Calculated properties

tetragonal In5P3As2(100) slab (space group I-4m2), 8.6 Å thick layer
functional: TPSS
ionization potential: 5.04 eV

trigonal Sn2SeS3 (space group P-3m1), neutral sulfur monovacancy, 36 atoms per supercell, pure elements as reference
functional: r2SCAN+D3(BJ)
formation energy: 2.23 eV

trigonal GaAlNP(11-20) slab (space group P3m1), 3.5 Å thick layer
functional: WC
remark: doubtful: it includes the strain energy of another functional's geometry
surface energy: 0.66 J/m²

GeSiP2, 2D sheet
functional: GGA-PBEsol
ionization potential: 5.74 eV